Calculated properties

According to DFT-r2SCAN, AlLaLi2O4 (space group I-42m, no. 121) (+2.4% biaxial strain in the (110) plane, other dimensions held) has an energy relative to the unstrained cell of 10.04 meV/atom and a mean in-plane stress, positive in tension of 5.603 GPa. At the DFT-PBEsol level, palmierite-type Nb2Ba3O8 (-3% biaxial strain in the (10-10) plane) shows an energy relative to the unstrained cell of 14.94 meV/atom and a mean in-plane stress, positive in tension of -4.770 GPa.